First-principles data

Task: estimate the PBEsol result for tellurium-site arsenic (AsTe) in a sheet of Ga2S2Te (1 in 12).
Answer: near-Fermi-level density of states (DOS, window half-width ≈ 0.4 eV) 0.230 states/eV per atom

Task: estimate the PBEsol result for a neutral Zr-on-In antisite (next to 6 In, 4 Ti and 2 Zr) in ZrTi2In5 (space group I4/mmm) (32-atom cell).
Answer: near-Fermi-level density of states (DOS, window half-width ≈ 0.4 eV) 0.665 states/eV per atom

Q: What does r2SCAN+SOC give for Si substituting for As in ScZr2As (space group Cmcm) (1 in 6)?
A: The near-Fermi-level density of states (DOS, window half-width ≈ 0.4 eV) is 0.821 states/eV per atom.

Task: estimate the r2SCAN result for Sc3Co2Ga (space group #123).
Answer: near-Fermi-level density of states (DOS, window half-width ≈ 0.4 eV) 0.419 states/eV per atom, spin polarization near the Fermi level 25.96 % and maximum spin magnetic moment on a single atom 1.207 Bohr magnetons

Task: estimate the HSE06 result for a neutral Nb vacancy (site 3 of 3) in Nb3V2CN4 (space group P3m1) (40-atom cell).
Answer: near-Fermi-level density of states (DOS, window half-width ≈ 0.4 eV) 0.212 states/eV per atom

Task: estimate the OFR2 result for titanium-site cadmium (CdTi) in Ti4O5 (space group #87) (25% Cd).
Answer: near-Fermi-level density of states (DOS, window half-width ≈ 0.4 eV) 0.376 states/eV per atom

Q: What does HSE06 give for magnesium-site cadmium (CdMg) in ordered CaMg0.5Zn1.5 (space group #194) (1 in 6)?
A: The near-Fermi-level density of states (DOS, window half-width ≈ 0.4 eV) is 0.432 states/eV per atom.

Task: estimate the PBEsol result for Gd2C3 (space group #220).
Answer: near-Fermi-level density of states (DOS, window half-width ≈ 0.4 eV) 0.579 states/eV per atom, spin polarization near the Fermi level -44.96 % and maximum spin magnetic moment on a single atom 6.877 Bohr magnetons